First-principles data

When the (010) face of PdNiSi2 in Pmn2_1 (5.4 Å film) is calculated with vdW-DF, the specific surface energy is 1.5 J m-2.
We ran DFT-r2SCAN on an isolated sheet of Sc2Ge2S5 in P-3m1 (1 layer) (remark: doubtful: it includes the strain energy of another functional's geometry) and found that its E_f is -1.2 eV per atom.
When the neutral point defect C_i in Ge7C in P3m1 (32-atom cell) is calculated with DFT-r2SCAN, the largest host-atom relaxation distance is 0.763 Å.
We ran DFT-PBE on Be4NiSi in F-43m (remark: doubtful) and found that its density of states within about 0.4 eV of the Fermi energy is 0.260 states/eV per atom.
We ran PET-MAD-S 1.6 (machine-learned potential) on the (010) face of TiSi in Cmmm (4.1 Å film) and found that its specific surface energy is 1.3 J m-2.
We ran PBE+D4 on the neutral point defect Ga_Al (site 3 of 5) in GaAl5P6 in P1 (48-atom cell, from the pure elements) (remark: doubtful: it includes the strain energy of another functional's geometry) and found that its defect formation energy is 0.4 eV.
When an isolated sheet of Cd2AsBr in R3m (2 layers) is calculated with PBE+D3(BJ), the ⟨dNN⟩ is 2.647 Å, the vertical distance between the top and bottom atoms is 11.00 Å and the mean spacing of neighbouring layers is 7.138 Å.
We ran DFT-PBEsol on the (010) face of InAlPAs in Pm (6.1 Å film) and found that its CBM depth below vacuum is 4.9 eV.
We ran DFT (LDA) on the (100) surface of Fe2GaAs in P21 (4.5 Å film) (remark: doubtful) and found that its specific surface energy is 1.6 J m-2.
We ran DFT-PBE on Ag4GeCS6 in Cm and found that its bulk modulus B0 is 19 GPa.
When the (11-20) face of MgHg2S3 in P3m1 (4.1 Å film) is calculated with LAK, the CBM depth below vacuum is 4.0 eV.
When the (11-20) face of HgZnSeTe in P3m1 (4.3 Å film) is calculated with HSE06+D3(BJ), the computed VBM–CBM gap is 2.8 eV.
When a neutral H interstitial in epsilon-HfH2 in I4/mmm (48-atom cell, H-rich) is calculated with optB86b-vdW (remark: doubtful: it includes the strain energy of another functional's geometry), the defect formation energy is 0.6 eV.
When PtNiGeSi in P4mm is calculated with DFT (LDA), the density of states within about 0.2 eV of the Fermi energy is 0.272 states/eV per atom and the mean magnitude of the group velocity on the Fermi surface is 6.061 10⁵ m/s.
When the (001) face of baddeleyite-type HfO2 (13.2 Å film) is calculated with DFT-r2SCAN, the valence band maximum below the vacuum level is 7.4 eV.
We ran DFT-PBEsol on the (10-10) face of SrCa2F6 in P-3m1 (6.8 Å film) and found that its computed direct gap Eg,dir is 6.152 eV.
When the point defect Ca_Na (3-fold site) in anticotunnite Na2S (1 in 16) is calculated with MACE-MPA-0+D3(BJ) (machine-learned potential), the energy of substitution is -0.7 eV.
When TiGe2O6 in C2 is calculated with PBE+U (remark: doubtful), the direction-averaged hole mass mh (harmonic mean) is 4.726 mₑ.
We ran PBE+D3(BJ) on a sheet of BiSbSe3 in R3m (3 layers) and found that its cleavage energy is 0.4 J m-2.
We ran DFT-PBEsol on the (001) surface of TaB in Fm-3m (18.4 Å film) and found that its density of states within about 0.2 eV of the Fermi energy is 0.190 states/eV per atom.
We ran r2SCAN+D3(BJ) on the point defect Al_Si in TiSiO4 in P-6m2 (1 in 6) and found that its largest local magnetic moment (spin contribution) is 0.136 Bohr magnetons.
We ran DFT-PBE on a slab model of the (111) surface of Ni (about 12 Å thick) and found that its computed VBM–CBM gap is 0.0 eV.
We ran DFT-PBE on MgCdZn2O4 in Pm and found that its average distance between Mg and its 4 nearest neighbours is 2.020 Å and its average distance between Cd and its 4 nearest neighbours is 2.201 Å.
We ran DFT-HSE06 on the (11-20) face of InGaPAs in R3m (4.0 Å film) and found that its computed VBM–CBM gap is 2.4 eV.